First-principles data

As2NbTa (Pc) was studied in HSE06 (remark: doubtful: it includes the strain energy of another functional's geometry), where its excess enthalpy over a mechanical mixture of I41md NbAs and I41md TaAs equals -2.240 meV atom⁻¹.